DFT results

According to DFT-r2SCAN, Mn<sub>2</sub>Mo<sub>3</sub>V<sub>4</sub> (P-3m1, trigonal) (at 8 GPa) has a V/N of 13.0 A^3/atom. According to DFT-PBEsol, Sr<sub>2</sub>Se<sub>3</sub> (P-1, triclinic) has a V/N of 29.1 A^3/atom. At the DFT-PBEsol level, ordered Sn<sub>0.25</sub>Si<sub>0.75</sub>O<sub>2</sub> (Immm, orthorhombic) (-2.25% uniaxial strain along [100]) shows an electron effective mass m* of 0.36 m₀. At the TASK level, xenon tetrafluoride (XeF<sub>4</sub>) (I4/m, tetragonal) shows a calculated energy band gap of 4.59 eV.